Compound  Case  Method  Remark  Stable defect charge at EF − EV = 0, with EV that of Si [e]  Stable charge state with the Fermi level at the conduction band minimum of Si [e]
added N atom at a regular Si-Si bond near the Si₄O₅N₂/Si(001) interface  1.0 Å into the Si from interface 1  TASK  one site in one model; shallow levels aren't counted  0.00  -1